BeLiAs (space group P4/nmm), Ge dopant on an As site, substituted fraction x = 1/8 by PBE (remark: doubtful) -> substitution energy E$_{sub}$ 1.22 eV
rhodium dioxide (space group P4$_2$/mnm), N dopant on an O site, substituted fraction x = 1/16 by PBEsol -> substitution energy E$_{sub}$ 2.19 eV
MoSnS$_4$ (space group P$\bar{6}$m2), Bi dopant on a Sn site, -2% (0001) epitaxial strain, dopant fraction 1/4 by PET-OMat-S (machine-learned potential) (remark: doubtful: it includes the strain energy of another functional's geometry) -> substitution energy E$_{sub}$ 1.23 eV
ordered Mo$_{0.5}$W$_{0.5}$Se$_2$ (space group P$\bar{3}$m1), Sb dopant on a W site, substituted fraction x = 1/6 by MACE-MPA-0+D3(BJ) (machine-learned potential) -> substitution energy E$_{sub}$ 3.71 eV
TiZrBa$_2$O$_6$ (space group Amm2), Ga dopant on a Ti site, substituted fraction x = 1/4 by SevenNet-0 (machine-learned potential) -> substitution energy E$_{sub}$ 5.37 eV
KNaTaNbO6 (space group Pmmm), Sn substituting for Nb, 1 in 4 by PBE (remark: doubtful: it includes the strain energy of another functional's geometry) -> substitution energy E$_{sub}$ 6.15 eV
Al$_3$As$_2$Sb (space group Imm2), Sn dopant on a Sb site, substituted fraction x = 1/5 by PBEsol -> substitution energy E$_{sub}$ 1.23 eV
Al$_3$Co (space group P4/mmm), Au dopant on a Co site, substituted fraction x = 1/8 by r²SCAN -> substitution energy E$_{sub}$ 0.87 eV
In2GaAlN4 (space group I-4), Ti substituting for In (site 2 of 2), 1 in 8 by PBEsol -> substitution energy E$_{sub}$ -2.11 eV
Mg2PCl (space group R3m), Te substituting for Cl, 1 in 7 by MACE-MPA-0 (machine-learned potential) -> substitution energy E$_{sub}$ 0.45 eV
Fe$_2$CaSi$_4$O$_{12}$ (space group C2), F dopant on an O site (site 5 of 6), substituted fraction x = 1/24 by PBEsol (remark: not the ground state) -> substitution energy E$_{sub}$ -0.46 eV
InGaSe2 (space group P-6m2), Cd substituting for Ga, 1 in 8 by PBE+rVV10L (remark: doubtful: it includes the strain energy of another functional's geometry) -> substitution energy E$_{sub}$ 0.75 eV